Computed values

[DFT-PBEsol] MnAg₃Pt₅ (Imm2): volumetric mass density = 16.36 g cm⁻³, average nearest-neighbour interatomic distance = 2.734 Å, length of lattice vector a = 3.969 Å, b = 8.280 Å, c lattice constant = 8.363 Å, average distance between Pt and its 12 nearest neighbours = 2.786 Å
[DFT-PBEsol] Ti₂NbCo₄Ag (P2/m): volumetric mass density = 8.505 g cm⁻³, average nearest-neighbour interatomic distance = 2.459 Å, length of lattice vector a = 7.247 Å, b = 4.194 Å, c lattice constant = 7.248 Å, lattice parameter β (conventional cell) = 109.4 °
[HSE06+D3] CaMgP₂TeSe₅ (P1): volumetric mass density = 3.955 g cm⁻³, average nearest-neighbour interatomic distance = 2.342 Å, length of lattice vector a = 6.629 Å, b = 6.655 Å, c lattice constant = 8.000 Å, average Se nearest-neighbor distance = 2.192 Å
[DFT-r2SCAN] Pd₂PtZn₂O₈ (C2/m): volumetric mass density = 7.454 g cm⁻³, average nearest-neighbour interatomic distance = 1.989 Å, length of lattice vector a = 9.718 Å, b = 5.926 Å, c lattice constant = 5.268 Å, lattice parameter β (conventional cell) = 101.7 °
[DFT-r2SCAN] BaAu₃TlIn₂ (Pm): volumetric mass density = 11.03 g cm⁻³, average nearest-neighbour interatomic distance = 2.905 Å, length of lattice vector a = 7.964 Å, b = 4.707 Å, c lattice constant = 9.332 Å, lattice parameter β (conventional cell) = 90.14 °
[DFT-PBEsol] LaPrAg₂O₅ (Cm): volumetric mass density = 7.452 g cm⁻³, average nearest-neighbour interatomic distance = 2.148 Å, length of lattice vector a = 12.55 Å, b = 4.171 Å, c lattice constant = 5.176 Å, lattice parameter β (conventional cell) = 108.8 °
[DFT-PBEsol] Fe₄Pt₄Pd₂MnNi₅ (P2/m): volumetric mass density = 12.77 g cm⁻³, average nearest-neighbour interatomic distance = 2.579 Å, length of lattice vector a = 5.290 Å, b = 7.245 Å, c lattice constant = 5.310 Å, lattice parameter β (conventional cell) = 90.04 °
[DFT-HSE06] LaBiIn2O6 (Pmn21): volumetric mass density = 8.073 g cm⁻³, average nearest-neighbour interatomic distance = 2.183 Å, length of lattice vector a = 8.191 Å, b = 6.003 Å, c lattice constant = 5.635 Å, average distance between Bi and its 8 nearest neighbours = 2.610 Å
[DFT-r2SCAN] LaB₇C (P-6m2): volumetric mass density = 2.845 g cm⁻³, average nearest-neighbour interatomic distance = 1.747 Å, length of lattice vector a = 5.715 Å, c lattice constant = 4.675 Å, average distance between C and its 3 nearest neighbours = 1.526 Å, average distance between B and its 3 nearest neighbours = 1.671 Å
[DFT-r2SCAN] Sb3As5Te6 (Pm): volumetric mass density = 6.078 g cm⁻³, average nearest-neighbour interatomic distance = 2.753 Å, length of lattice vector a = 7.091 Å, b = 4.127 Å, c lattice constant = 14.31 Å, lattice parameter β (conventional cell) = 100.9 °
[DFT-r2SCAN] Sr2Ca2SiGe (Imma): volumetric mass density = 3.126 g cm⁻³, average nearest-neighbour interatomic distance = 3.070 Å, length of lattice vector a = 6.992 Å, b = 6.992 Å, c lattice constant = 15.48 Å, average distance between Ge and its 5 nearest neighbours = 3.060 Å
[DFT-r2SCAN] BaSrAg₂AsSb (Imm2): volumetric mass density = 6.208 g cm⁻³, average nearest-neighbour interatomic distance = 2.952 Å, length of lattice vector a = 4.710 Å, b = 17.74 Å, c lattice constant = 8.163 Å, average distance between Ba and its 12 nearest neighbours = 3.517 Å